Calculated properties

NaAlSSe (space group R3m) / HSE06 / calculated minimum direct energy gap 3.400 eV
chalcopyrite CdSnAs2 (space group I-42d), +1.5% biaxial strain in the (110) plane / HSE06 / calculated minimum direct energy gap 0.190 eV [expt.: unstrained CdSnAs2 (chalcopyrite, I-42d): band gap = 0.26 eV (298 K)]
tetragonal Ba2ZrGeO6 (space group P4/mmm) / HSE06 / calculated minimum direct energy gap 5.026 eV / median optical excitation energy 10.98 eV
orthorhombic Ca2Ga2O5 (space group Ima2), -2% isotropic strain within the (001) plane / HSE06 / calculated minimum direct energy gap 4.306 eV